DFT results

According to PBE0-D3(BJ), the gas-phase reaction ZrCpF3 → ZrCpF2 + F has a Zr-F distance to the leaving ligand in the reactant of 1.911 Å, a total Wiberg-Mayer bond order to the leaving ligand of 0.82, a relaxed force constant of the bond that breaks of 371 N/m, a Bader charge on the leaving ligand in the reactant of -0.71 e and an electronic dissociation energy to unrelaxed fragments of 649 kJ/mol.